Calculated properties

formula  symmetry  case  functional  volume per atom [A^3/atom]
trigonal SnSiO4  P312  P312 ordered phase, 88% dissimilar pairs  MACE-MPA-0+D3(BJ) (machine-learned potential)  19.1